First-principles data

## L10 TiGa in P4/mmm, (101) surface
DFT-r2SCAN results
work function: 4.36 eV

## orthorhombic B4 Fe1 U1(041) in No. 55
r2SCAN+rVV10 results
work function: 3.73 eV

## hexagonal Bi2 Mn1 Y6(10-10) in No. 189
DFT-r2SCAN results
work function: 3.29 eV

## tetragonal Fe3 Ge1 Mn2(114) in No. 141
DFT-r2SCAN results
work function: 4.14 eV

## HfAg in Cmcm, (111) surface
DFT-r2SCAN results
work function: 4.24 eV

## orthorhombic Co2 Ga9 Y3(001) in No. 71
DFT-r2SCAN results
work function: 3.70 eV

## hexagonal Ge1 Hf2 N1(10-12) in No. 194
DFT-r2SCAN results
work function: 3.96 eV

## Ca3TlN in Pm-3m, (110) surface
DFT-PBEsol results
work function: 2.54 eV

## tetragonal Cu2 In1 Zr2(100) in No. 136
DFT-r2SCAN results
work function: 3.65 eV

## orthorhombic Ge2 La1 Ni1(131) in No. 63, spin-restricted
DFT-r2SCAN results
work function: 3.65 eV

## LaRhSi3 in I4mm, (110) surface
DFT-r2SCAN results
work function: 3.97 eV

## Co2Ga2Ge in P-3m1, (10-10) surface, no spin
DFT-r2SCAN results
work function: 4.68 eV